First-principles data

- AuCu3-type YTl3 (Pm-3m), on the lattice of UTl3: PBEsol average DOS within approximately ±0.4 eV of the Fermi level 0.506 states/eV per atom, highest Γ-point phonon frequency of the simulation cell 141.2 cm-1
- CaPbTl2Se2Br2 (No. 160): r2SCAN+rVV10 average volume per atom 31.7 Å3/atom